Formula; Space group; System; Theory; Remark; Result
gaseous BMe2(iPr); -; name: isopropyldimethylborane; B2GP-PLYP-D3(BJ)//ωB97X-D3(BJ); -; "vertical ionization energy 9.93 eV; adiabatic ionization energy 8.89 eV"
CO on Rh(211); -; 1.07 nm² cell; rev-vdW-DF2; -; "mean adsorption energy per adsorbate (negative if bound) (0.9 per nm²) -2.17 eV; mean adsorption energy per adsorbate (negative if bound) (5.6 per nm²) -2.13 eV; mean adsorption energy per adsorbate (negative if bound) (7.5 per nm²) -2.08 eV; mean adsorption energy per adsorbate (negative if bound) (9.4 per nm²) -2.02 eV; mean adsorption energy per adsorbate (negative if bound) (11.2 per nm²) -1.93 eV; mean adsorption energy per adsorbate (negative if bound) (13.1 per nm²) -1.76 eV"
Al3Ni; Pnma; Ni vacancy; r2SCAN + dilute-defect thermodynamics; not checked against measurements; effective formation energy at low temperature (stoichiometric crystal) 1.12 eV
decomposition of surface-bound C₂H₅ to surface-bound CH₃ and CH₂ on silicon-terminated Mo₃Si(110); -; -; optB88-vdW//rev-vdW-DF2; the same calculation in rev-vdW-DF2 missed its lab check; activation barrier from the adsorbed reactant 1.98 eV
gas-phase dissociation Sn(vinyl)3 → Sn(vinyl)2 + C2H3; -; -; PBE0-D3(BJ)//ωB97X-D3(BJ); not checked against measurements; bond dissociation energy at 0 K 1.85 eV
•C≡Si_3 centre near the polar-face 4H-SiC/SiO₂ interface; -; 0.8 Å into the 4H-SiC from interface 2, the C face, (000-1), of 4H-SiC against SiO2, total charge 0, reaction: C• + H2O → C-OH + H; LC-ωPBE; "one path at one site in one model; the released atom ends up bonded, not free; an end point may not be fully relaxed; not checked against measurements"; reverse barrier 1.14 eV
cassiterite (tin(IV) oxide); -; v(Sn) defect, in its lowest form at each charge; HSE06; "the same atoms are lower as another defect; a doubtful state; the spin is unsure; not checked against measurements"; "lowest principal value of the elastic dipole (positive if it expands the crystal) (charge 0) -5.4 eV; middle principal value of the elastic dipole (positive if it expands the crystal) (charge 0) 5.6 eV; highest principal value of the elastic dipole (positive if it expands the crystal) (charge 0) 20.0 eV"
amorphous InGaO_x (In/Ga = 3/1); -; "Ga atom (bonded to 5 O; 2.84 Å from the defect) at interstitial H (charge +1; as a hydroxyl; nearest metals In at 2.5 Å, In at 2.7 Å, In at 2.7 Å, Ga at 2.8 Å and Ga at 2.9 Å)"; HSE06 on r2SCAN geometries; "such values missed their lab check; a learned potential made the glass; includes a lasting rearrangement of the glass"; quadrupole coupling C_Q of ⁷¹Ga 12.4 MHz
amorphous Al2O3 with 7.2 OH per nm²; -; "reaction MoCl5 → MoCl4* + Cl* at a full inhibitor layer of ethanol (bound by EtOH + OH* → C2H5O* + H2O; 5.4 per nm²), 1.11 nm² cell, gas at 10 Pa"; transition-state theory on HSE06-D3(BJ)//r2SCAN+rVV10; "not checked against measurements; from a constrained structure, not a true saddle; one patch of a glass that a learned potential made; the slab has a lower form; the top may be a constrained point on the way into the layer; with estimated vibrations"; log10 of the rate constant of the reaction from the adsorbed state in s⁻¹ (400 °C) 5.6
the gas-phase dissociation BCl2(NHMe)⁻ → BCl2 + NHMe⁻; -; -; ωB97M-V//ωB97X-D3(BJ); "not checked against measurements; the ion is at best metastable; a dipole-bound anion wouldn't show in this basis"; dissociation energy at 0 K 4.56 eV
ZrSn₂; Fddd, No. 70; r2SCAN structure, axes a < b < c; PBEsol + Boltzmann transport with a constant mean free path; not checked against measurements; "transverse orbital magnetoresistance Δρ/ρ (averaged over three axes, with field times mean free path at 100 T nm) 1.1 %; transverse orbital magnetoresistance Δρ/ρ (averaged over three axes, with field times mean free path at 1000 T nm) 35 %; longitudinal orbital magnetoresistance Δρ/ρ (averaged over three axes, with field times mean free path at 100 T nm) 0.46 %; longitudinal orbital magnetoresistance Δρ/ρ (averaged over three axes, with field times mean free path at 1000 T nm) 13 %"
InGaZnO₄ in a low-density amorphous state at 4.75 g/cm³; -; Ga atom (bonded to 4 O at 1.80 to 1.93 Å), defect-free, quenched sample 2; HSE06 on r2SCAN geometries; "such values missed their lab check; a learned potential made the glass"; quadrupole coupling C_Q of ⁷¹Ga 25.7 MHz